Simulation summary

DFT-r2SCAN gives In at the bcc Mo Σ9 (114)[1-10] symmetric tilt GB (most stable site, one solute atom per 0.84 nm²) a distance from the In solute to the nearest Mo atom of 2.82 Å, a Bader charge of the In solute of 0.14 e and a Voronoi volume of the In solute of 20.3 Å³.
DFT-r2SCAN gives monoclinic P21/c HfO<sub>2</sub> co-doped with Sc (12.5%) and Nb (12.5%) on the cation sublattice (stress-free, one quasi-random Hf24Sc4Nb4O64 cell) a mean static relative permittivity at constant strain of 19.4, a lowest principal static κ at fixed strain of 15.7, a middle principal static relative permittivity at fixed strain of 20.2 and a maximum principal static dielectric constant, strain-clamped of 22.3.
PBE0-D3(BJ)/SMD//B3LYP-D4 predicts that the aqueous cleavage of the Si-H bond of Si(OH)-H on an edge of a ten-atom cage cut from silicon and capped with H, as on a (100) face (a cluster model of silicon) by F⁻ (3 further explicit waters, etchant at 1 mol/L, associative path) (remark: this method missed its lab check) has a ΔG‡ at 25 °C (maximum rise in G from the reactants or any prior minimum) of 80.1 kJ mol⁻¹ and a log10 k (Eyring, per bond, k in s⁻¹, 25 °C, 1 M etchant) of -1.2.
RPBE + harmonic transition-state theory on rescaled r2SCAN geometries and vibrations gives interstitial Cl (Cl<sub>i</sub>) diffusion in Al<sub>3</sub>Ti (I4/mmm) (in the fastest direction, within the (001) plane) (remark: not checked against measurements; most of the impurity would be trapped at vacancies, so a measured diffusivity would be lower) a log₁₀[D(100 °C)/(m² s⁻¹)] of -9.9, a log₁₀[D(400 °C)/(m² s⁻¹)] of -8.3, a log₁₀[D(800 °C)/(m² s⁻¹)] of -7.6, a diffusion E<sub>a</sub> (local Arrhenius slope, 400 °C) of 0.26 eV and a log₁₀[D₀/(m² s⁻¹)] at 400 °C of -6.4.
RPBE on r2SCAN+rVV10 geometries gives a single Cr adatom on freestanding graphene with one C vacancy, lattice expanded 4% in both in-plane directions (remark: the same calculation in r2SCAN+rVV10 missed its lab check) a binding energy at the most stable site, relative to the free atom (positive = bound) of 6.57 eV, a ΔE<sub>TS</sub> for atom permeation, referenced to the gas-phase atom of -4.64 eV, an energy at the global minimum site vs. adatom on the pristine sheet of -6.43 eV and an energy at the top of the pass-through path measured from the adatom state on the pristine monolayer of -4.49 eV.
RPBE//rev-vdW-DF2 gives the reaction Al(CH3)3F* → Al(CH3)3* + F* on Al-terminated RuAl(100) precovered with 16.7 F per nm² (1.07 nm² cell) (remark: this method puts whole depositions too far uphill; the surface itself rearranges; an adsorbed state may be short-lived; the search may have missed a lower arrangement of the layer) a ΔE<sub>rxn</sub> (species adsorbed separately) of 0.11 eV.
RPBE//rev-vdW-DF2 predicts that the (10-11) surface of Pd<sub>2</sub>Si (P-62m) (outer planes as cut: PdSi/Si/Pd/Pd at depths of 0.0/0.5/0.7/1.2 Å) (remark: not checked against measurements) has a surface formation energy (at mid-range chemical potentials) of 1.27 J m⁻².
PBEsol (partly with r2SCAN force constants) + T-matrix and Boltzmann transport gives B at an interstitial site in 3C-CSi (F-43m) (charge +3, no free-carrier scattering, 1e20 defects/cm³) (remark: the same calculation in r2SCAN missed its lab check on dopants that give free carriers; the defect's scattering is probably a little low) an average defect scattering rate of 2 THz phonons from the force-constant difference alone of 0.018 ns⁻¹, an average defect scattering rate of 3 THz phonons from the force-constant difference alone of 0.12 ns⁻¹, an average defect scattering rate of 4 THz phonons from the force-constant difference alone of 0.55 ns⁻¹, an average defect scattering rate of 6 THz phonons from the force-constant difference alone of 6.3 ns⁻¹, an average defect scattering rate of 8 THz phonons from the force-constant difference alone of 53 ns⁻¹ and an average defect scattering rate of 12 THz phonons from the force-constant difference alone of 130 ns⁻¹.
r2SCAN+rVV10//rev-vdW-DF2 predicts that the reaction Ru(cymene)(chd)* → Ru(cyclo[C(C(CH3)2)CHCHC(CH3)CHCH])(chd)* + H* on Ru(0001) precovered with 10.1 H per nm² (1.59 nm² cell, chd: 1,3-cyclohexadiene, cymene: p-cymene) (remark: the same calculation in rev-vdW-DF2 missed its lab check on clean surfaces' barriers; the search may have missed a lower arrangement of the layer; any barrier to entering the layer is left out) has an E<sub>TS</sub> − E(gas-phase reactant) of -1.57 eV.
DFT-r2SCAN gives an O atom (bonded to 1 In, 2 Ga and 1 Zn; 3.07 Å from the defect) at interstitial H (charge -1; as a hydroxyl; nearest metals Ga at 2.4 Å, In at 2.6 Å, Zn at 2.7 Å, In at 2.7 Å and In at 2.9 Å) in amorphous 3:1:2 indium-gallium-zinc oxide (remark: not checked against measurements; a learned potential made the glass; metals trap two of the electrons, and in HSE06 such forms are almost never as stable as charge +1; includes a lasting rearrangement of the glass; without the cell's charged background, about 0.2 eV higher per unit of positive charge; with the core hole its sign may differ) an initial-state O 1s core-level shift (CLS) from the mean O binding energy in the defect-free film of 0.20 eV and an initial-state oxygen 1s core-electron binding energy minus that of the same atom without the defect of -0.13 eV.
DFT (LDA) predicts that wurtzite AlN co-doped with Zn (25% of cation sites) and Ge (25% of cation sites) (stress-free, one quasi-random Al24Zn12Ge12N48 cell) (remark: not checked against measurements) has an a-axis length of 3.121 Å and a c-axis length of 5.063 Å.
rev-vdW-DF2//r2SCAN+rVV10 gives the etch step (*Ge)2GeBr2 + HBr(g) → (*Ge)GeBr3 + *GeH (HBr breaking the Ge-Ge back bond; once the site has reacted with 1 Br2) on Ge(100)(2×1) with two Br atoms per dimer (one on each Ge) (1.28 nm² cell) (remark: not checked against measurements; includes the strain of a crowded layer; one ligand starts as a bridge to another atom) a reactant adsorption energy (negative if bound) of -0.21 eV and a net energy change from non-interacting reactants to product at the preferred site among those tested of 0.53 eV.
r2SCAN+rVV10 gives a lone tantalum adatom on the bare (-111) facet of monoclinic-phase HfO<sub>2</sub> (unreacted with the surface) (remark: this method missed its lab check; rests on an intact structure that is metastable against reacting with the surface) a binding energy relative to the free atom (positive = bound) of 3.57 eV.
RPBE//rev-vdW-DF2 predicts that CH<sub>3</sub>COH(a) → CH<sub>2</sub>COH(a) + H(a) on the Rh(111) facet has an activation barrier relative to the adsorbed reactant of 0.76 eV.
optB88-vdW//r2SCAN+rVV10 gives the reaction O-H* + TaCl5 → O-TaCl4* + HCl at a full inhibitor layer of (dimethylamino)trimethylsilane (bound by SiMe3(NMe2) + H* → SiC3H9* + C2H7N; 2.8 per nm²), less one molecule per cell, on amorphous SiO2 with 4.1 OH per nm² (1.45 nm² cell) (remark: not checked against measurements; one patch of a glass that a learned potential made; the slab has a lower form) a transition-state energy relative to the separated reactants of -0.10 eV, a ΔE‡ (from the adsorbed state) of 0.82 eV, a transition-state energy difference between the inhibited and uninhibited surfaces (inhibited − uninhibited, each at its best site) of 0.38 eV, an adsorbed-product state energy with respect to the isolated reactants of -0.59 eV and a ΔE, separated reactants → separated products of -0.19 eV.
DLPNO-CCSD(T)/CBS//B3LYP-D4 plus ωB97M-V/SMD solvation gives the aqueous cleavage of the Ga-P bond of Ga(OH)2(H2O)-PH2 (a cluster model of GaP) by OH⁻ (1 further explicit water, etchant at 1 mol/L, hydrolysis) (remark: this method missed its lab check; the metal has fewer neighbors than in many solids, so may react far more easily than its film; the metal may hold too few waters; with so few waters the separated reactants lie too high, so the etchant seems too reactive; ωB97M-V's barriers on metals are below measured ones) a ΔG‡ at 25 °C (maximum rise in G from the reactants or any prior minimum) of 105.3 kJ mol⁻¹ and a log10 k (Eyring, per bond, k in s⁻¹, 25 °C, 1 M etchant) of -5.7.
ωB97M-V//ωB97X-D3(BJ) gives the dissociative attachment process e + WF<sub>5</sub>(NCO) → F⁻ + WF<sub>4</sub>(NCO) in the gas phase (remark: not checked against measurements) a thermodynamic threshold (T = 0 K) of 1.35 eV.
r2SCAN+rVV10 predicts that polar orthorhombic (Pca21) ZrO<sub>2</sub> with Nb on 3.12% of the cation sites and N on 1.56% of the anion sites (stress-free, one quasi-random Zr31NbO63N cell) (remark: not checked against measurements) has an orientationally averaged ε<sub>∞</sub> of 5.16.
ωB97X-D3(BJ) gives the entrance-channel complex of the gas-phase CuI + SiH<sub>2</sub>Cl<sub>2</sub> → CuH(SiHCl<sub>2</sub>)I oxidative addition (singlet) a distance between the Si and H atoms whose bond is broken in the reaction of 1.47 Å, a Mayer bond order for the silicon–hydrogen bond that undergoes cleavage in the reaction of 0.95, a copper–silicon distance for the bond that the reaction forms of 2.89 Å, a Mayer bond order for the copper–silicon bond established in the course of the reaction of 0.09, a copper–hydrogen distance for the bond that the reaction forms of 3.03 Å and a Mayer bond order for the copper–hydrogen bond established in the course of the reaction of 0.00.
HSE06 on r2SCAN geometries predicts that an O atom (bonded to 3 In; to 4 In without the defect; 3.58 Å from the defect) at an O vacancy holding one H (charge -1; as H on metal; the missing O was bonded to 3 In and 1 Zn; nearest metals In at 1.9 Å, Zn at 2.3 Å, In at 2.3 Å, In at 2.5 Å and In at 3.7 Å) in amorphous In-Ga-Zn oxide (In:Ga:Zn = 5:1:3) (remark: such values missed their lab check; a learned potential made the glass; it may ionize in a larger cell; metals trap two of the electrons, and in HSE06 such forms are almost never as stable as charge +1; the sign means little, as η is near 1) has a ¹⁷O QCC (C_Q) of 3.96 MHz.
RPBE on r2SCAN+rVV10 geometries gives a zero-bias junction of FE Hf<sub>0.5</sub>Zr<sub>0.5</sub>O<sub>2</sub>(001) (Pca2_1) with Ti-terminated TiN(111) on both sides (8 cation planes thick, ordered alloy, rock-salt TiN strained to fit the film, abrupt single-domain model, polarization counted from cubic fluorite, with 1 O removed for each outermost cation at its top interface, at the top electrode) (remark: the same calculation in r2SCAN+rVV10 missed its lab check; a band edge is near the Fermi level in r2SCAN+rVV10, so carriers may spill into the film; includes any change in the interface's bonding) a change in electron Schottky barrier height on polarization reversal (P away from minus toward the electrode) of 0.81 eV.
r2SCAN+rVV10 gives a slab of GaN(0001) passivated with NH<sub>2</sub> on ¾ of its uppermost Ga atoms and NH<sub>3</sub> on the remaining ¼, after one-for-one replacement of NH<sub>2</sub> by F to a coverage of 2.9 F/nm² (1.05 nm² cell) (remark: the polar slab has an unscreened field) a number of back bonds broken in the simulation cell of 0.0.
ωB97M-V//ωB97X-D3(BJ) gives the gas-phase dissociation SiCl(OMe)3⁺ → SiCl(OMe)2⁺ + OCH3 (remark: not checked against measurements) a dissociation energy (T = 0 K) of 1.86 eV.
optB88-vdW//rev-vdW-DF2 gives the reaction SiH2N(CH3)2* → SiHN(CH3)2* + H* on Si-terminated tetragonal MoSi2(112) (remark: the same calculation in rev-vdW-DF2 missed its lab check) an activation barrier relative to the adsorbed reactant of 0.75 eV.
DFT-r2SCAN predicts that an In atom (neighbours O at 2.05, 2.06, 2.07 and 2.08 Å; nearest metal Ga at 3.31 Å; 4.29 Å from the defect) at an O vacancy (charge +1; the missing O was bonded to 3 In; nearest metals In at 2.1 Å, In at 2.4 Å, In at 3.2 Å, In at 3.3 Å and Ga at 3.5 Å) in amorphous In-Ga-Zn oxide (In:Ga:Zn = 3:2:1) (remark: not checked against measurements; a learned potential made the glass; it may ionize in a larger cell; this method's Ga and In couplings were 30 to 70% too small in two measured radicals; the isotropic part lacks core polarization; this form is never the stable one in HSE06) has a Fermi contact term for ¹¹⁵In of 330 MHz, a principal ¹¹⁵In hyperfine coupling constant of least magnitude of 328 MHz, an intermediate-magnitude principal value of the ¹¹⁵In hyperfine tensor of 328 MHz and a largest-magnitude principal value of the ¹¹⁵In hyperfine tensor of 335 MHz.
HSE06 on r2SCAN+rVV10 geometries gives wurtzite GaN co-doped with Zn (4.17% of cation sites) and Nb (2.08% of cation sites) (stress-free, one quasi-random Ga45Zn2NbN48 cell, uniform polarization reversal through the layered hexagonal structure) (remark: not checked against measurements) a ferroelectric switching energy barrier of 442.2 meV per formula unit.
ωB97M-V//ωB97X-D3(BJ) predicts that the gas-phase ligand-exchange reaction Si(OCH<sub>3</sub>)<sub>4</sub> + Al(CH<sub>3</sub>)<sub>3</sub> → Si(CH<sub>3</sub>)(OCH<sub>3</sub>)<sub>3</sub> + Al(CH<sub>3</sub>O)(CH<sub>3</sub>)<sub>2</sub> (remark: not checked against measurements) has a H(products) − H(reactants) at 298 K of -29.2 kJ mol⁻¹, a Gibbs free energy of the products relative to the reactants at 100 °C and 1 bar of -36.9 kJ mol⁻¹, a Gibbs free energy of the products relative to the reactants at 200 °C and 1 bar of -39.4 kJ mol⁻¹, a Gibbs free energy of the products relative to the reactants at 300 °C and 1 bar of -42.1 kJ mol⁻¹ and a Gibbs free energy of the products relative to the reactants at 400 °C and 1 bar of -44.8 kJ mol⁻¹.
ωB97X-D3(BJ) gives the product complex for the gas-phase ligand-exchange reaction NbCl<sub>5</sub> + AlH(CH<sub>3</sub>)<sub>2</sub> → NbHCl<sub>4</sub> + Al(CH<sub>3</sub>)<sub>2</sub>Cl (singlet) an entropy difference ΔS vs. free reactants (298 K, 1 bar) of -165.3 J/(mol K), a bond length d_Cl–Al of the additional bond between the two reacting species of 2.30 Å, an order of the additional chlorine-aluminum bond between the two reacting species from Mayer analysis of 0.59 and a Hirshfeld charge of the first reactant fragment of 0.04 e.
RPA@PBEsol//r2SCAN+rVV10 gives NH<sub>3</sub> adsorbed at a hydroxylated β-Ga<sub>2</sub>O<sub>3</sub>(010) surface with 5.8 singly coordinated and 5.8 bridging OH per nm² (coverage 0.73 per nm², intact) (remark: not checked against measurements) an E<sub>ads</sub> (negative for stable adsorption) of -1.01 eV.
PBE0-D3(BJ)//ωB97X-D3(BJ) predicts that the gas-phase dissociative electron attachment e⁻ + Ta(OMe)4 → Ta(OMe)3 + OCH3⁻ (remark: not checked against measurements) has a thermodynamic threshold (T = 0 K) of 2.40 eV.
DFT-r2SCAN gives a Zn atom (bonded to 4 O; 2.86 Å from the defect) at an O vacancy holding one H (charge -1; as H on metal; the missing O was bonded to 3 In and 1 Zn; nearest metals In at 2.1 Å, Zn at 2.3 Å, In at 2.5 Å, In at 2.8 Å and Ga at 3.0 Å) in glassy InGaZnO<sub>4</sub> (remark: such values missed their lab check; a learned potential made the glass; it may ionize in a larger cell; metals trap two of the electrons, and in HSE06 such forms are almost never as stable as charge +1; includes a lasting rearrangement of the glass) a ⁶⁷Zn C_Q of 18.1 MHz and an electric-field-gradient (EFG) asymmetry η of 0.79.
transition-state theory on ωB97M-V//PBE0-D3(BJ) gives the gas-phase reaction AlH2(OMe) → AlH3 + HCHO (remark: not checked against measurements; the saddle lies below the separated products) a log10[k∞(200 °C)/s⁻¹] of -7.8, a log10[k∞(300 °C)/s⁻¹] of -3.8 and a log10[k∞(400 °C)/s⁻¹] of -1.2.